Simulation summary

Task: estimate the r2SCAN meta-GGA result for Cr3GaSe5 (C2/m).
Answer: magnetic polarization J 0.52 T

Q: What does r2SCAN meta-GGA give for InW4Se8 (F-43m)?
A: The magnetic polarization J is 0.042 T.

Task: estimate the r²SCAN+U result for K3CeCl6 (R-3).
Answer: magnetic polarization J 0.034 T

Task: estimate the r²SCAN+U result for MnBiRbF6 (P312).
Answer: magnetic polarization J 0.33 T

Q: What does r²SCAN+U give for Tl2PuBr6 (P21/c)?
A: The magnetic polarization J is 0.14 T.

Task: estimate the r2SCAN meta-GGA result for Al4Ni15Co (P4/mmm).
Answer: magnetic polarization J 0.43 T and spin polarization of the density of states at the Fermi level -61 %

Task: estimate the r2SCAN meta-GGA result for Gd3LiSiS7 (P63).
Answer: magnetic polarization J 0.33 T

Q: What does r2SCAN meta-GGA give for IrRh2LaB (P4/mmm)?
A: The magnetic polarization J is 0.064 T and the spin polarization of the density of states at the Fermi level is -14 %.

Task: estimate the r2SCAN meta-GGA result for PdNiCo (I4mm).
Answer: magnetic polarization J 0.96 T and spin polarization of the density of states at the Fermi level -58 %

Task: estimate the r2SCAN meta-GGA result for NiPt4Au (P4/mmm).
Answer: magnetic polarization J 0.26 T and spin polarization of the density of states at the Fermi level -25 %

Q: What does r2SCAN meta-GGA give for CuBaO2 (R-3m)?
A: The magnetic polarization J is 0.13 T and the spin polarization of the density of states at the Fermi level is -100 %.

Q: What does r2SCAN meta-GGA give for Au3Zr5 (P63/mcm)?
A: The magnetic polarization J is 0.12 T and the spin polarization of the density of states at the Fermi level is 10 %.